{"compound": "hydroxylated α-Al2O3(0001) (15.3 bridging OH/nm²)", "system": "band of the rock of CH2 bonded to C and Si (mixed with the Si-C stretch of CH2 bonded to C and Si; the lower in wavenumber of 2 such; one mode per cell) at the reacting site after the step O-H* + Si(nPr)Cl3 → O-Si(nPr)Cl2* + HCl, cell area 1.4 nm²", "method": "r2SCAN+rVV10", "remark": "such values missed their lab check in r2SCAN+rVV10; the product may have lower forms", "band position (harmonic approximation) [1/cm]": 745}
{"compound": "monoclinic HfO2", "system": "complex formed by a sulfur-on-oxygen substitution and a lutetium-on-hafnium substitution, charge +3, at a 3-fold site of O, C1 symmetry, local vibrational mode: the 2nd highest of 2, mainly a stretch of O-S", "method": "HSE06 at r2SCAN's lattice", "remark": "its lab check passed, but had no case like this; may lie within the host's longitudinal optical band", "harmonic wavenumber ν̃ [1/cm]": 893}
{"compound": "amorphous SiO2 surface model (OH coverage = 4.1 nm⁻²)", "system": "band of the Hf-N stretch of N bonded to two C and Hf (mixed with the rock of CH3 bonded to N; symmetric N-C stretch of CH3 bonded to N; the higher in wavenumber of 2 such; one mode per cell) at the reacting site before the step O-H* + O-Hf(C5H5)(NMe2)2* → (O)2Hf(C5H5)(NMe2)* + HNMe2 (earlier: HfCp(NMe2)3 binds at O-H and loses NMe2 as HNMe2), cell area 1.5 nm²", "method": "r2SCAN+rVV10", "remark": "such values missed their lab check in r2SCAN+rVV10; one small patch, and a learned potential made the glass", "band position (harmonic approximation) [1/cm]": 552, "vibrational wavenumber in the harmonic approximation with hydrogen exchanged for deuterium [1/cm]": 488}
{"compound": "hydroxylated cubic bixbyite Y2O3(111) at a bridging OH coverage of 3.1 per nm²", "system": "band of the bend of OH bonded to three Y (the higher in wavenumber of 2 such; one mode per cell) at the reacting site after the step O-H* + MoO2Cl2 → O-MoO2Cl* + HCl, cell area 1.9 nm²", "method": "rev-vdW-DF2", "remark": "such values missed their lab check in r2SCAN+rVV10; the product may have lower forms", "band position (harmonic approximation) [1/cm]": 607}
{"compound": "bare Ru(0001)", "system": "band of the antisymmetric W-F stretch of F bonded to Ru and W (the higher in wavenumber of 2 such; one mode per cell) at the reacting site after the step WF6 → WF5* + F*, 1.0 nm² cell", "method": "DFT (PBEsol)", "remark": "such values missed their lab check in r2SCAN+rVV10; the product may have lower forms", "band position (harmonic approximation) [1/cm]": 477}
{"compound": "β-Si3N4(0001) with 6.0 NH2/nm² and 6.0 NH/nm²", "system": "band of the N-H stretch of hydrogen-bonded NH2 bonded to Si (the higher in wavenumber of 2 such; one mode per cell) at the reacting site before the step N-Hf(NH2)(NMe2)2* + NH3 → N-Hf(NH2)2(NMe2)* + HNMe2 (earlier: Hf(NMe2)4 binds at N-H and loses NMe2 as HNMe2, then NH3 replaces the grafted group's NMe2 with NH2, releasing HNMe2), cell area 1.5 nm²", "method": "DFT (PBEsol)", "remark": "such values missed their lab check in r2SCAN+rVV10", "band position (harmonic approximation) [1/cm]": 3429}
{"compound": "α-quartz GeO2", "space_group": "P3121", "system": "Al on Ge's site next to P on Ge's site, charge 0, C1 symmetry, local vibrational mode: the 3rd highest of 12, mainly a stretch of O-P", "method": "PBEsol at r2SCAN's lattice", "remark": "its lab check passed, but had no case like this", "harmonic wavenumber ν̃ [1/cm]": 1020}
{"compound": "hexagonal La2O3", "system": "complex formed by a vacancy on the oxygen sublattice and a silicon-on-lanthanum substitution, charge +2, at a 6-fold site of O, C1 but nearly Cs symmetry, local vibrational mode: the highest of 4", "method": "HSE06 at r2SCAN's lattice", "remark": "its lab check passed, but had no case like this", "harmonic wavenumber ν̃ [1/cm]": 870}